Calculated properties

Ti2N in P42/mnm, #136, gallium hopping between interstitial positions by r2SCAN -> local magnetic moment on Ga in the most stable configuration 0 μB, defect-induced volume change upon relaxation, lowest-energy state 13.3 Å^3, shortest Ga–Ti interatomic distance in the most stable configuration 2.30 angstrom, shortest Ga–N interatomic distance in the most stable configuration 2.68 angstrom
Zr in P63/mmc, #194, vacancy-assisted gallium migration, substituting for Zr, as a complex with a vacant Zr site by r2SCAN -> transition-state gallium magnetic moment 0 μB, transition-state relaxation volume -15.4 Å^3, d_min(Ga-Zr) at the TS 2.80 angstrom